Computed values

We ran PET-OMat-S+D3(BJ) (machine-learned potential) on Al$_4$S$_4$IClBr$_2$ (P1) and found that its G$_{VRH}$ is 8.13 GPa, its aggregate Young's modulus Y (VRH) is 20.28 GPa, its maximum zone-centre vibrational frequency of the computational cell is 539.3 cm⁻¹, its enthalpy of mixing ΔH$_{mix}$ from the Cm end members Al$_2$S$_2$ClBr and Al$_2$S$_2$IBr is -1.135 meV per atom and its Poisson's ratio (Hill) is 0.247.
When Ge$_2$SSe$_2$Te (P3m1) is calculated with r2SCAN meta-GGA, the electronic DOS in a window of about ±0.2 eV centered on the Fermi energy is 0.398 states/eV per atom.
We ran DD-RSH-CAM on the barium vanadium palladium oxide BaV$_2$PdO$_8$ (P$\bar{3}$) (+2% biaxial strain in (11$\bar{2}$0), no Poisson relaxation) and found that its calculated E$_g$ (direct) is 4.586 eV.
We ran PET-MAD-S 1.6 (machine-learned potential) on GeTaSi$_2$C$_3$Sn (Cm) and found that its bulk modulus B$_0$ is 144 GPa.
We ran SevenNet-l3i5 (machine-learned potential) on the lithium iridium oxide Li$_3$IrO$_4$ (Cmmm) (remark: not the ground state) and found that its bulk modulus B$_0$ is 102 GPa.
We ran GGA-PBEsol on AgTlSe (Pnma) and found that its calculated E$_g$ (direct) is 0.553 eV.
When wolframite-type gallium tantalate is calculated with MACE-MPA-0 (machine-learned potential), the bulk modulus B$_0$ is 185 GPa.
We ran GGA-PBEsol on Ru3Zn (I4/mmm) (remark: doubtful) and found that its ħω_p,c is 3.752 eV.
When Hf$_3$CB$_2$ (I4/mmm) is calculated with SevenNet-l3i5 (machine-learned potential), the mean atomic volume is 13.6 A^3/atom.
When PtPdAgIn (Pmmm) is calculated with HSE06 hybrid DFT, the ΔH$_f$ is -0.49 eV/atom.
When MgFePt2 (P4/mmm) is calculated with r2SCAN meta-GGA (remark: without LO-TO splitting), the highest Γ-point phonon frequency is 306 cm⁻¹.
We ran GGA-PBEsol on Zn$_3$S$_2$Se (I$\bar{4}$m2) and found that its calculated E$_{gap}$ is 1.71 eV.
We ran DFT-LDA on Bi$_4$Sb$_2$S$_3$ (P$\bar{3}$m1) ((0001) plane strained biaxially by +1.5%) and found that its mean atomic volume is 27.1 A^3/atom.
We ran optB86b-vdW on BaAuGa3 (I4mm) and found that its ΔH$_f$ is -0.57 eV/atom.
We ran MACE-MPA-0 (machine-learned potential) on the tantalum nickel germanide TaNiGe (P$\bar{6}$m2) and found that its mean atomic volume is 14.2 A^3/atom.
When Ga4Al3PAs6 (R3m) (-1.5% uniaxial strain along [0001]) is calculated with HSE06 hybrid DFT, the average transverse strain is 0.289 %.